First-principles data

1. Hg₇STe₆ in I4̄m2, No. 119: r²SCAN lattice constant a 4.600 Å, lattice constant c 45.03 Å
2. RbCuTe₃(001) surface in C2/c, No. 15, 7.7 Å film: GGA-PBEsol (remark: doubtful) work function 4.77 eV
3. HfO2 in Pca21, Y substituting for Hf, 25% Y: r²SCAN lattice constant a 5.237 Å, lattice constant b 5.175 Å, lattice constant c 5.192 Å, mean distance from the doped site to its 7 nearest neighbours 2.297 Å, change in volume per atom 5.333 %
4. Sr2AuAg3Al4 in P-4m2, neutral Al vacancy (site 1 of 3), 30-atom cell, from the pure elements: r²SCAN defect formation energy 1.21 eV
5. potassium dichloroiodate in P6₃/mmc, No. 194, Ba_{K}, 1 in 8: r²SCAN substitution energy -1.35 eV
6. TiTa₂Nb₅C₄ in P3m1, No. 156, W_{Ti}, 1 in 4: r2SCAN+rVV10 density of states within about 0.4 eV of the Fermi level 0.410 states/eV per atom
7. BaY₄In₅(110) surface in P4/mmm, No. 123, 8.0 Å film: WC density of states within about 0.2 eV of the Fermi level 0.976 states/eV per atom
8. SrNb₅O₈ in P4/m, No. 83, v_{O}[0] (site 1 of 2), 28-atom cell, from the pure elements: HSE (remark: doubtful: it includes the strain energy of another functional's geometry) defect formation energy 6.38 eV
9. Rb₂MgHF₃, (100) surface slab, about 10 Å thick ({100} on the underlying tetragonal axes): GGA-PBEsol ionization potential 4.61 eV
10. YScN₂ in Cmmm, No. 65, O_{N} (site 4 of 4), 1 in 24: GGA-PBEsol substitution energy -3.39 eV
11. rock-salt gallium nitride, Al_{Ga}, 12.5% Al: HSE calculated widest gap near the Fermi level 2.128 eV, calculated gap between filled and empty levels 2.128 eV [lab value: undoped GaN (hexagonal, P63mc): band gap 3.5 eV (0 K)]
12. W₄MoS₇Se₃ in Cm, No. 8, nanosheet, 1 layer: rVV10 energy of formation -0.69 eV per atom